When orthorhombic Zn3PSb (Pmm2) (+2.4% biaxial strain parallel to (001)) is calculated with DFT-LDA, the electronic density of states near the Fermi level (within about 0.2 eV) is 0.164 states/eV per atom and the mean biaxial stress (tension positive) is 2.176 GPa.
We ran DFT-LDA on rhombohedral Ca2Cd3Si (R-3m) and found that its electronic density of states near the Fermi level (within about 0.2 eV) is 0.483 states/eV per atom.
When ZnGa2SiO6 (P4/mmm) (on the lattice of ZnIn2SiO6) is calculated with GGA-PBEsol, the electronic density of states near the Fermi level (within about 0.2 eV) is 0.444 states/eV per atom.
We ran DFT-LDA on tetragonal TiCoNiSi6 (I4mm) (remark: doubtful: the k-mesh, or the interpolation on it, may be too coarse) and found that its electronic density of states near the Fermi level (within about 0.2 eV) is 0.356 states/eV per atom.
When tetragonal Sb2S2Te (I41md) (fixed Ga2S2Te cell) is calculated with WC, the electronic density of states near the Fermi level (within about 0.2 eV) is 0.623 states/eV per atom.
We ran TPSS on ScTi3C4 (Cmmm) (-1.5% biaxial strain in the (010) plane) and found that its electronic density of states near the Fermi level (within about 0.2 eV) is 0.258 states/eV per atom.
We ran vdW-DF-C09 on Ga2CuIn (P4/mmm) and found that its electronic density of states near the Fermi level (within about 0.2 eV) is 0.408 states/eV per atom and its average band velocity magnitude at EF is 12.39 10⁵ m/s.
When orthorhombic Ni3AgCu2In2 (Pmm2) is calculated with GGA-PBE, the electronic density of states near the Fermi level (within about 0.2 eV) is 0.600 states/eV per atom.
We ran WC on orthorhombic NbWCN (Pmm2) and found that its electronic density of states near the Fermi level (within about 0.2 eV) is 0.116 states/eV per atom.
When rhombohedral MnCo3PbGa3 (R3) (+2% biaxial strain parallel to (0001)) is calculated with PW91, the electronic density of states near the Fermi level (within about 0.2 eV) is 0.553 states/eV per atom, the spin polarization near the Fermi level is -16.24 % and the largest local spin magnetic moment μ_spin is 3.099 μ_B.
We ran GGA-PBEsol on LaPd2Sb2 (P4/nmm) (+1% biaxial strain in the (100) plane) and found that its electronic density of states near the Fermi level (within about 0.2 eV) is 0.385 states/eV per atom, its E_strain is 1.224 meV per atom and its mean biaxial stress (tension positive) is 0.924 GPa.
When rhombohedral Mg2AuCu3 (R-3m) (+0.75% biaxial strain parallel to (0001)) is calculated with PBE+D3, the electronic density of states near the Fermi level (within about 0.2 eV) is 0.432 states/eV per atom.
When orthorhombic Ta3Nb2N5 (Amm2) (+0.5% biaxial strain parallel to (001)) is calculated with r2SCAN meta-GGA, the electronic density of states near the Fermi level (within about 0.2 eV) is 0.036 states/eV per atom, the E_strain is 1.336 meV per atom and the mean biaxial stress (tension positive) is 3.886 GPa.
When tetragonal TaWCo6 (P4/mmm) (-2.4% biaxial strain parallel to (001)) is calculated with GGA-PBE, the electronic density of states near the Fermi level (within about 0.2 eV) is 0.912 states/eV per atom.
We ran DFT-LDA on orthorhombic PbSiGe2 (Pmm2) (remark: doubtful) and found that its electronic density of states near the Fermi level (within about 0.2 eV) is 0.071 states/eV per atom.
When AuMnSi (F-43m) is calculated with r2SCAN meta-GGA, the electronic density of states near the Fermi level (within about 0.2 eV) is 0.247 states/eV per atom, the average band velocity magnitude at EF is 9.091 10⁵ m/s, the spin polarization near the Fermi level is 46.42 % and the largest local spin magnetic moment μ_spin is 4.091 μ_B.